Task: estimate the DFT (PBEsol) result for the band of the Hf-Cl stretch of Cl bonded to Hf and Ti (2 modes per cell) at the reacting site after the step HfCl4 → HfCl3* + Cl* on bare (100) facet of TiN (1.2 nm² surface cell) (remark: not checked against measurements; the product may have lower forms; less sure, as it couples to atoms that were held).
Answer: IR intensity per cell with the field normal to the surface 23 km/mol

Task: estimate the r2SCAN+rVV10 with HSE06 band edges + a hydrogenic model with r2SCAN's band mass result for Sr on Bi's site in BiSbTe3 (space group P2/m) (an ordered alloy) (remark: an unsure finite-size correction; spin-orbit coupling matters here, and is left out; this method missed its lab check).
Answer: charge-state transition level (0/-) referenced to the VBM 0.00 eV and charge-state transition level (0/-) under the CBM 0.60 eV

Task: estimate the r2SCAN ΔSCF result for the Cl–Mg complex (Cl<sub>O</sub>–Mg<sub>Ga</sub>) in beta-Ga<sub>2</sub>O<sub>3</sub> (charge 0, on the Ga site with 6 O at 1.94 to 2.07 Å and the O site with 3 Ga at 1.84 to 1.94 Å, atom: Ga with 3 O at 1.80 to 1.82 Å and 1 Cl at 2.24 Å, 2.2 Å from the defect) (remark: such values missed their lab check, which had only other elements).
Answer: Ga 2p core-level shift relative to the same site in the perfect crystal 0.65 eV, Ga 2p XPS chemical shift vs. the mean of all gallium sites in the defect-free crystal 0.70 eV, initial-state component of the gallium 2p XPS chemical shift, referenced to the same crystallographic site in the defect-free host 0.79 eV and screening contribution to the Ga 2p binding-energy shift with respect to the corresponding site in the pristine crystal -0.14 eV

Task: estimate the HSE06-D3(BJ)//r2SCAN+rVV10 result for the reaction O-H* + Ti(OiPr)4 → O-Ti(OiPr)3* + iPrOH (first ligand exchange) on hydroxylated wurtzite ZnO(10-10), with 3.0 terminal OH, 3.0 bridging OH and 3.0 H2O per nm² (1.34 nm² cell) (remark: not checked against measurements).
Answer: ΔE<sub>ads</sub> before reaction (negative if bound) -1.51 eV, ΔE<sub>rxn</sub> from the separated reactants to the separated products -0.08 eV, overall reaction energy at the best site found, separated reactants to separated products -1.02 eV, E(adsorbed products) − E(separated reactants), before desorption -1.23 eV and desorption energy of the gaseous product 1.15 eV

Task: estimate the r2SCAN ΔSCF on r2SCAN+rVV10 geometries result for a C atom (in a molecule with no bond to the surface; bonded to 2 C; one of 2 alike) of intact adsorbed 3-hexyne on silylated SiO<sub>2</sub> (α-cristobalite, (101) face) with 2.4 –OSi(CH₃)₃ and 2.4 residual OH per nm² (at a coverage of 0.61/nm²) (remark: not checked against measurements; one of several forms of this termination; at best metastable, as a reacted form is lower).
Answer: core-level C 1s binding-energy shift (relative to C bonded to 2 C in gaseous hexyne) -0.36 eV, initial-state part of the C 1s shift (relative to C bonded to 2 C in gaseous hexyne) 0.55 eV and final-state (screening) part of the C 1s shift (relative to C bonded to 2 C in gaseous hexyne) -0.91 eV

Task: estimate the r2SCAN ΔSCF result for the O atom (of those within 4 Å) whose 1s level changes most at an O vacancy holding two H (charge 0) in amorphous In-Ga-Zn oxide (In:Ga:Zn = 4:1:1) (remark: not checked against measurements; a learned potential made the glass; some sites include a lasting rearrangement of the glass).
Answer: average O 1s binding energy shift of 7 sites with respect to the O average in the defect-free film 0.15 eV, lowest of 7 site-resolved oxygen 1s binding-energy shifts, with the oxygen mean in the defect-free film taken as zero -0.20 eV, shift in O 1s core-electron binding energy (ΔCEBE) from the O average of the film without defects, maximum of 7 sites 0.76 eV and O 1s binding energy shift scatter (1σ, 7 sites) 0.32 eV

Task: estimate the PBEsol on r2SCAN+rVV10 geometries result for perovskite BaTiO3 with 2 Ca for Ba and 2 Hf for Ti in 8 formula units (one quasi-random cell, stress-free, space group Cm, pseudocubic axes a ≤ b ≤ c) (remark: not checked against measurements).
Answer: average titanium Born charge along a 6.15 e, average Born effective charge of Ti along the b axis 6.15 e, ⟨Z*<sub>cc</sub>⟩ of Ti 5.21 e, average hafnium Born charge along a 6.55 e, average Born effective charge of Hf along the b axis 6.55 e and ⟨Z*<sub>cc</sub>⟩ of Hf 5.90 e

Task: estimate the LAK on r2SCAN geometries result for an O atom (bonded to 2 In, 1 Ga and 1 Zn; 2.75 Å from the defect) at an O vacancy holding one H (charge +1; as H on metal; the missing O was bonded to 1 In, 1 Ga and 1 Zn; nearest metals Ga at 1.7 Å, In at 2.3 Å, Zn at 2.4 Å, In at 3.3 Å and Zn at 3.3 Å) in amorphous indium gallium zinc oxide with an atomic ratio of In:Ga:Zn = 2:1:2 (remark: such values missed their lab check; a learned potential made the glass).
Answer: nuclear quadrupole coupling constant C_Q of ¹⁷O 4.31 MHz

Q: What does rev-vdW-DF2 give for SiI<sub>2</sub>CH<sub>3</sub>(ads) → CH<sub>3</sub>(ads) + SiI<sub>2</sub>(ads) on Mo/Si-terminated t-MoSi<sub>2</sub>(110)?
A: The transition-state C–Si bond length for the bond being broken is 2.27 angstrom, the modulus of the imaginary harmonic frequency of the transition structure on a rigid slab is 309 cm^-1, the q<sub>Bader</sub>(ads) at the TS is -0.59 e and the ZPE correction to E<sub>a</sub>,fwd is -0.05 eV.

Q: What does RPBE on r2SCAN+rVV10 geometries give for one Re atom on free-standing monolayer 1H-MoS2 with Re in place of one Mo (remark: the same calculation in r2SCAN+rVV10 missed its lab check)?
A: The energy of the transition state for crossing the sheet, with the free atom as zero is -0.11 eV and the relative energy of the pass-through transition state (zero: adatom on pristine sheet) is 0.86 eV.

Task: estimate the ωB97M-V/SMD//B3LYP-D4 with 12 explicit outer waters result for the acid dissociation [Ru(SO<sub>4</sub>)(H<sub>2</sub>O)<sub>5</sub>] ⇌ [Ru(SO<sub>4</sub>)(OH)(H<sub>2</sub>O)<sub>4</sub>]⁻ + H⁺ in water (ligand, in any protonation state: sulfate) (remark: this method missed its lab check; the method's mean absolute error on like measurements is 1.6 log units).
Answer: acidity constant pK_a at 25 °C 9.0 and standard Gibbs energy of reaction (Δ<sub>r</sub>G°) at 25 °C 51.6 kJ/mol

Task: estimate the r2SCAN molecular dynamics result for one impact of a neutral 75 eV Ar atom on F/Si(100)-(2×1) (two F per dimer, one on each atom) (perpendicular incidence, path 1.31 Å from one Si lying 2.5 Å below the top and 0.63 Å from a second Si lying 3.9 Å below the top, slab temperature 0 K, depths referenced to the highest host atom, positive downward) (remark: one trajectory, not a mean).
Answer: E<sub>k</sub>(projectile) at t = 0.7 fs 75.02 eV, E<sub>k</sub>(projectile) at t = 4.1 fs 74.94 eV, E<sub>k</sub>(projectile) at t = 7.5 fs 74.53 eV, E<sub>k</sub>(projectile) at t = 11 fs 73.68 eV, E<sub>k</sub>(projectile) at t = 14.4 fs 73.23 eV and E<sub>k</sub>(projectile) at t = 17.9 fs 73.37 eV

Q: What does DFT (r2SCAN) give for interstitial O in wurtzite AlN (space group P63mc) (net spin 0 μB at charge 0 and 1 μB at charge -1) (remark: one charge is never the lowest (negative U))?
A: The configuration-coordinate difference ΔQ between the q = 0 and q = -1 equilibrium geometries is 4.52 amu^½ Å and the max. atomic displacement, 0/-1 is 0.83 angstrom.

Task: estimate the optB86b-vdW on r2SCAN geometries result for Ca incorporated on the Ni sublattice in Al<sub>3</sub>Ni<sub>2</sub> (space group P-3m1) (remark: not checked against measurements).
Answer: defect formation energy of dissolved Ca, chemical potentials fixed by bulk Ca and bulk Ni 4.42 eV

Q: What does DFT (r2SCAN) give for BAs (space group F-43m) doped with C to 1.1×10²¹ cm⁻³ (3.12% substitution of B) (ordered neutral dopants, r2SCAN lattice parameters of the pristine host, site symmetry -43m) (remark: not checked against measurements)?
A: The average bond length around C is 2.070 angstrom, the C offset from the regular lattice position is 0.00 angstrom and the average nearest-neighbor distance of the replaced atom in the undoped crystal is 2.072 angstrom.

Q: What does DFT (PBEsol) give for diffusion of the pair of substitutional Cl and a vacancy on Ru sites along the Σ7 (321)[-111] symmetric tilt grain boundary in CsCl-type RuAl (remark: not checked against measurements)?
A: The ΔE<sub>seg</sub> (reference: same defect in bulk RuAl, negative = segregation favored) is -2.18 eV.

Task: estimate the r2SCAN on HSE06 geometries result for Mo incorporated on the Si sublattice in 3C-SiC (space group F-43m) (3C polytype, charge 0, spin 1, about Td symmetry, nucleus: C with 3 Si at 1.87 Å and 1 Mo at 2.03 Å, 2.03 Å from the atom with the most spin, mean of 4 alike) (remark: in a test radical the isotropic part was over 25% off the all-electron value).
Answer: isotropic ¹³C hyperfine coupling constant -9.86 MHz and dipolar ¹³C hyperfine coupling constant T (A∥ = a<sub>iso</sub> + 2T) -0.26 MHz

Task: estimate the PBEsol on r2SCAN+rVV10 geometries result for a polar Pca2_1 Hf<sub>0.5</sub>Zr<sub>0.5</sub>O<sub>2</sub>(001) slab between the (110) faces of two tungsten electrodes shorted together (8 cation planes thick, ordered alloy, bcc W strained to fit the film, abrupt single-domain model, polarization counted from cubic fluorite, with Sr in place of all the outermost cations and 1 O removed for each outermost cation at its top interface, polarized away from the top interface) (remark: not checked against measurements).
Answer: E<sub>z</sub> in the film (+z along the out-of-plane polarization) 5.3 MV/cm

Q: What does RPBE give for an ordered substitutional alloy with Ru occupying 1/16 of the Cu sites in Cu (space group Fm-3m) (Cu<sub>15</sub>Ru (neutral, Im-3m), loaded in tension along [110] with the transverse and shear stresses relaxed)?
A: The tensile Cauchy stress σ at a strain of 1% is 1.17 GPa, the tensile Cauchy stress σ at a strain of 2.5% is 2.61 GPa, the tensile Cauchy stress σ at a strain of 5% is 4.06 GPa, the tensile Cauchy stress σ at a strain of 6.2% is 4.40 GPa, the tensile Cauchy stress σ at a strain of 7.5% is 4.45 GPa and the tensile Cauchy stress σ at a strain of 8.8% is 4.28 GPa.

Task: estimate the DFT (r2SCAN) result for an O atom (bonded to 4 Zn; 3.46 Å from the defect) at interstitial H (charge -1; as H on metal; nearest metals Zn at 1.6 Å, In at 1.9 Å, Zn at 2.4 Å, Zn at 3.1 Å and Zn at 3.4 Å) in amorphous In-Zn oxide (In:Zn = 1:3) (remark: not checked against measurements; a learned potential made the glass; usually not the lowest form at this charge; without the cell's charged background, about 0.2 eV higher per unit of positive charge; with the core hole its sign may differ).
Answer: initial-state chemical shift of the O 1s binding energy from its mean in the defect-free film 0.15 eV and ΔE<sub>B</sub>(O 1s, initial state) with respect to the same site in the defect-free cell 0.16 eV

Task: estimate the RPBE at r2SCAN's lattice result for the C–Ga complex (C<sub>O</sub>–Ga<sub>In</sub>) in bixbyite In<sub>2</sub>O<sub>3</sub> (defect charge +4, C1 point symmetry) (remark: the defect has a further local mode, which wasn't calculated).
Answer: mean C–O distance (defect C to 2 O neighbours) 1.276 angstrom

Q: What does r2SCAN-D4//ωB97X-D3(BJ) give for the gas-phase dissociation Zr(NHMe)(NMe2)3 → Zr(NMe2)3 + NHMe (remark: not checked against measurements)?
A: The energy required to break the bond at T = 0 K is 3.72 eV.

Task: estimate the HISS + one-dimensional multiphonon theory with HSE06 coupling result for Cu incorporated on the Ga sublattice in GaP (M<sub>tot</sub> = 2 μ_B at q = 0, M<sub>tot</sub> = 1 μ_B at q = -1) (remark: from an extrapolated curve; other routes probably dominate; such values missed their lab check badly, and real capture can be far faster).
Answer: hole capture cross section by direct multiphonon emission at 300 K for the defect in charge state -1 8.3e-15 cm²

Q: What does DFT (r2SCAN) give for an O atom (bonded to 2 In and 1 Ga; 2.51 Å from the defect) at interstitial H (charge -1; as a hydroxyl; nearest metals In at 2.5 Å, Ga at 2.7 Å, In at 2.8 Å, In at 2.8 Å and In at 3.1 Å) in amorphous In-Ga oxide (In:Ga = 3:1) (remark: not checked against measurements; a learned potential made the glass; metals trap two of the electrons, and in HSE06 such forms are almost never as stable as charge +1; without the cell's charged background, about 0.2 eV higher per unit of positive charge; with the core hole its sign may differ)?
A: The initial-state chemical shift of the O 1s binding energy from its mean in the defect-free film is -0.28 eV and the ΔE<sub>B</sub>(O 1s, initial state) with respect to the same site in the defect-free cell is -0.15 eV.